Calculated properties

Within r²SCAN, AlIn₃O₆ (R-3, No. 148) is found to have a ν of the strongest IR band of 445 cm^-1, an absolute infrared intensity of the most intense band of 2043 km/mol, a total integrated IR intensity of 7021 km/mol and a highest longitudinal-optic (LO) polar mode frequency of 685 cm^-1.
Fe₉O₁₀ (P-1, No. 2) was studied in r2SCAN+U and HSE06, where its ν of the strongest IR band equals 289 cm^-1, its absolute infrared intensity of the most intense band equals 2366 km/mol, its total integrated IR intensity equals 13692 km/mol and its highest longitudinal-optic (LO) polar mode frequency equals 596 cm^-1.
Within PBEsol+U, double perovskite InO₆ReSr₂ is found to have a ν of the strongest IR band of 585 cm^-1, an absolute infrared intensity of the most intense band of 1679 km/mol, a total integrated IR intensity of 9886 km/mol and a highest longitudinal-optic (LO) polar mode frequency of 688 cm^-1.
chalcopyrite silver gallium sulfide was studied in r²SCAN, where its ν of the strongest IR band equals 314 cm^-1, its absolute infrared intensity of the most intense band equals 480 km/mol, its total integrated IR intensity equals 1099 km/mol and its highest longitudinal-optic (LO) polar mode frequency equals 390 cm^-1.
Ag₂F₇Zr (C2/c, No. 15) was studied in r2SCAN and HSE06, where its ν of the strongest IR band equals 350 cm^-1, its absolute infrared intensity of the most intense band equals 653 km/mol, its total integrated IR intensity equals 3715 km/mol and its highest longitudinal-optic (LO) polar mode frequency equals 544 cm^-1.
Within r2SCAN+rVV10 and r2SCAN, Ag₂BaSe₄Sn (I222, No. 23) is found to have a ν of the strongest IR band of 237 cm^-1, an absolute infrared intensity of the most intense band of 167 km/mol, a total integrated IR intensity of 1066 km/mol and a highest longitudinal-optic (LO) polar mode frequency of 249 cm^-1.
ZnPdPt2O6 (Cmmm) was studied in r²SCAN, where its ν of the strongest IR band equals 621 cm^-1, its absolute infrared intensity of the most intense band equals 1482 km/mol, its total integrated IR intensity equals 3860 km/mol and its highest longitudinal-optic (LO) polar mode frequency equals 738 cm^-1.
Within r²SCAN, AlHf₂Pd₂Sb (I-42d, No. 122) is found to have a ν of the strongest IR band of 188 cm^-1, an absolute infrared intensity of the most intense band of 241 km/mol, a total integrated IR intensity of 1058 km/mol and a highest longitudinal-optic (LO) polar mode frequency of 283 cm^-1.
Cs₃I₉Y₂ (P6₃/mmc, No. 194) was studied in r2SCAN+rVV10 and r2SCAN, where its ν of the strongest IR band equals 187 cm^-1, its absolute infrared intensity of the most intense band equals 537 km/mol, its total integrated IR intensity equals 1101 km/mol and its highest longitudinal-optic (LO) polar mode frequency equals 203 cm^-1.
Bi₂GeTe₄ (R-3m, No. 166) was studied in r2SCAN+rVV10 and r2SCAN, where its ν of the strongest IR band equals 31 cm^-1, its absolute infrared intensity of the most intense band equals 4927 km/mol, its total integrated IR intensity equals 5583 km/mol and its highest longitudinal-optic (LO) polar mode frequency equals 155 cm^-1.
LiBeBO3 (P-1) was studied in r²SCAN, where its ν of the strongest IR band equals 1334 cm^-1, its absolute infrared intensity of the most intense band equals 1092 km/mol, its total integrated IR intensity equals 4724 km/mol and its highest longitudinal-optic (LO) polar mode frequency equals 1509 cm^-1.
Within r²SCAN, Ca₃O₉Si₂Sn (P2₁/c, No. 14) is found to have a ν of the strongest IR band of 921 cm^-1, an absolute infrared intensity of the most intense band of 786 km/mol, a total integrated IR intensity of 10104 km/mol and a highest longitudinal-optic (LO) polar mode frequency of 1084 cm^-1.
AgF₈GaNi₂ (Cmmm, No. 65) was studied in r2SCAN+U and HSE06, where its ν of the strongest IR band equals 515 cm^-1, its absolute infrared intensity of the most intense band equals 484 km/mol, its total integrated IR intensity equals 2740 km/mol and its highest longitudinal-optic (LO) polar mode frequency equals 598 cm^-1.
Co₂O₁₂Y₅ (P1, No. 1) was studied in r2SCAN+U and HSE06, where its ν of the strongest IR band equals 580 cm^-1, its absolute infrared intensity of the most intense band equals 1545 km/mol, its total integrated IR intensity equals 18380 km/mol and its highest longitudinal-optic (LO) polar mode frequency equals 721 cm^-1.
Within r2SCAN+U and PBEsol+U, Sr3TiVO7 (I4mm) is found to have a ν of the strongest IR band of 130 cm^-1, an absolute infrared intensity of the most intense band of 6663 km/mol, a total integrated IR intensity of 18746 km/mol and a highest longitudinal-optic (LO) polar mode frequency of 729 cm^-1.
hexagonal perovskite Ba₃O₉Ru₂Yb was studied in PBEsol+U, where its ν of the strongest IR band equals 604 cm^-1, its absolute infrared intensity of the most intense band equals 7031 km/mol, its total integrated IR intensity equals 19326 km/mol and its highest longitudinal-optic (LO) polar mode frequency equals 731 cm^-1.